compound, system, theory, remark, result
gaseous Ta(NEt2)2⁻, "triplet, anion of: bis(diethylamido)tantalum", ωB97X-D3(BJ), a ground state's spin is unsure, zero point energy (ZPE) 7.500 eV
gaseous SnHCl3, name: trichlorohydridotin, ωB97X-D3(BJ), -, zero point energy (ZPE) 0.296 eV; lowest harmonic vibrational wavenumber 111 cm^-1; highest vibrational frequency in the harmonic approximation 2059 cm^-1
gaseous SiMe2(OH)⁻, "singlet, anion of: hydroxodimethylsilicon", ωB97X-D3(BJ), -, zero point energy (ZPE) 2.334 eV
gaseous Sc(MeCp)3, name: tris(methylcyclopentadienyl)scandium, ωB97X-D3(BJ), -, zero point energy (ZPE) 9.220 eV